First-principles data

adsorbate-free W (110) facet, surface W atom (bonded to 10 W, and to Al of the adsorbate; level with the adsorbate-free surface's top heavy atom; one of 4 alike) beside the adsorbed product of the step AlMe2* → AlMe* + Me* (earlier: AlMe3 monomer dissociates at its bond to Me), adsorbate coverage of 0.88 per nm² by r²SCAN on r²SCAN+rVV10 geometries (remark: the product may have lower forms) -> Bader atomic charge q(W) in the electronic ground state -0.40 e, Bader charge on W in the core-hole state, including the charge of the hole -1.02 e, full span of initial-state W 4f7/2 XPS shifts within the set of like atoms (highest − lowest) 0.32 eV